Simulation summary

Within PBEsol, Zr₆Ti₄ZnAg intermetallic [I4/mmm] (remark: without LO-TO splitting) is found to have a highest phonon wavenumber at q = 0 (without LO–TO splitting) of 230 cm⁻¹.

Within PBEsol, Li₂HgSiSe₄ [I-4] is found to have a lowest optical-branch frequency at the BZ center (negative for an imaginary mode) of 39.41 cm⁻¹, an average ε∞ of 6.334 and a polarization-averaged long-wavelength refractive index of 2.517.

Within HSE06, potassium selenide (KSe) [P6₃/mmc] is found to have a D_calc of 2.810 g/cc, a mean nearest-neighbor separation of 2.896 angstrom, a cell length a of 5.279 angstrom, a c of 11.56 angstrom and an average distance from the Se site to the atoms in its nearest-neighbour shell of 2.413 angstrom.

palladium telluride (Pd₂Te) [P6₃/mmc] was studied in optB86b-vdW, where its DOS within ~0.2 eV of EF equals 0.595 states/eV per atom.